DFT results

| formula | space group | case | method | remark | result |
|---|---|---|---|---|---|
| hcp Lu | - | (11-20) facet, 10.4 Å thick film | r2SCAN meta-GGA | - | average DOS within approximately ±0.2 eV of the Fermi level 1.709 states/eV per atom |
| Ag1 Mg1 | #166 | (10-10) facet, 6.1 Å thick film | DFT (PBE) | doubtful | average DOS within approximately ±0.2 eV of the Fermi level 0.438 states/eV per atom |
| Mn2 Nd1 Si2 | #139 | (100) facet, 3.9 Å thick film | DFT (PBEsol) | - | average DOS within approximately ±0.2 eV of the Fermi level 1.523 states/eV per atom; degree of spin polarisation around E_F 42.14 %; max. atomic spin moment m_s 3.064 μB |
| Ir1 Zr2 | #140 | (101) facet, 10.6 Å thick film | DFT-LDA | - | average DOS within approximately ±0.2 eV of the Fermi level 1.111 states/eV per atom |
| orthorhombic PtSi | #62 | (100) facet, 11.3 Å thick film | DFT (PBE) | - | average DOS within approximately ±0.2 eV of the Fermi level 0.291 states/eV per atom |
| Co2Ni2Cu | R-3m | (10-11) surface, 4.2 Å film | DFT (PBEsol) | - | average DOS within approximately ±0.2 eV of the Fermi level 1.296 states/eV per atom; degree of spin polarisation around E_F -73.62 %; max. atomic spin moment m_s 1.806 μB |
| Al2 C1 N1 Ti4 | #164 | - | DFT (PBEsol) | - | average DOS within approximately ±0.2 eV of the Fermi level 0.449 states/eV per atom |
| Al1 N1 Ti2 | #194 | - | DFT (PBEsol) | - | average DOS within approximately ±0.2 eV of the Fermi level 0.461 states/eV per atom |